| formula | system | method | remark | result |
|---|---|---|---|---|
| a-SiO2 (4.1 OH/nm²) | C atom (in C7H11HfN; bonded to 3 H and N; one of 2 alike) of the adsorbed product of the step O-H* + O-Hf(C5H5)(NMe2)2* → (O)2Hf(C5H5)(NMe2)* + HNMe2 (earlier: HfCp(NMe2)3 binds at O-H and loses NMe2 as HNMe2), adsorbed at an areal density of 0.69/nm² | PBEsol ΔSCF on r2SCAN+rVV10 geometries | not checked against measurements; one small patch, and a learned potential made the glass; the surface is metastable, as it has a lower form; the product may have lower forms | C 1s core-level shift (CLS) from the C site with 3 H and one N as bonded neighbors in gas-phase Hf(C5H5)(NMe2)3 0.45 eV |
| (-111)-oriented monoclinic HfO2 after surface hydroxylation (2.3 × 10¹⁴ terminal and 2.3 × 10¹⁴ bridging OH groups/cm²) | C atom (bonded to H and 2 N; C-N 1.33 to 1.34 Å) of intact adsorbed 1,2,4-triazole, adsorbed at an areal density of 0.76/nm² | r2SCAN ΔSCF on r2SCAN+rVV10 geometries | not checked against measurements | core-level C 1s binding-energy shift (relative to C bonded to H and 2 N in gaseous triazole, 1.32 and 1.36 Å from its heavy neighbours) -0.48 eV; initial-state part of the C 1s shift (relative to C bonded to H and 2 N in gaseous triazole, 1.32 and 1.36 Å from its heavy neighbours) 0.87 eV; final-state (screening) part of the C 1s shift (relative to C bonded to H and 2 N in gaseous triazole, 1.32 and 1.36 Å from its heavy neighbours) -1.35 eV |
| bare Ru(0001) | C atom (bonded to 2 C and N, and to Ru of the surface; C-C 1.42 to 1.44 Å, C-N 1.42 Å, C-surface Ru 2.35 Å) of intact adsorbed benzotriazole, coverage 0.99 per nm² | PBEsol ΔSCF on r2SCAN+rVV10 geometries | not checked against measurements | core-level C 1s binding-energy shift (relative to C bonded to N and 2 C in gaseous benzotriazole, 1.36, 1.39 and 1.41 Å from its heavy neighbours, after adding the adsorbate-free surface's work function) -1.05 eV |
| bare (110)-oriented molybdenum surface | C atom (in C6H16NSi; bonded to H, N and 2 C; one of 2 alike) of reacted SiH3(NiPr2) (split into C6H16NSi (on Mo) and H (on Mo)), adsorbed at an areal density of 0.89/nm² | RPBE ΔSCF on r2SCAN+rVV10 geometries | not checked against measurements; other products may be lower; the hole is probably overscreened in this small cell; a charge-transfer final state, so the main line may lie higher | core-level C 1s binding-energy shift (relative to C bonded to H, N and 2 C in gaseous SiH3(NiPr2), after adding the adsorbate-free surface's work function) -0.76 eV |